First-principles data

Calculations on the etch step (*O)2SiF2 + HF(g) + H2O(g) → (*O)SiF3 + *OH + H2O(g) (HF breaking the Si-O back bond, with H2O as the proton's relay; once the site has reacted with 1 HF) on α-cristobalite SiO₂ (101) slab, NH₂ coverage 4.9 nm⁻² (1.63 nm² surface cell) with HSE06-D3(BJ)//r2SCAN+rVV10 (remark: not checked against measurements; a better way to the gas may need less; the surface is metastable, as it has a lower form) yield a desorption energy of the gaseous product of 0.62 eV. Calculations on the etch step (*N)2(*NH)SiCl + HF(g) + HF(g) → (*N)(*NH)SiClF + *NH + HF(g) (HF breaking the Si-N back bond (to *N), with a second HF as the proton's relay) on β-Si₃N₄(0001) surface with 6.0 Cl atoms and 6.0 NH groups per nm² (1.50 nm² surface cell) with rev-vdW-DF2//r2SCAN+rVV10 (remark: not checked against measurements; a better way to the gas may need less) yield a desorption energy of the gaseous product of 0.21 eV.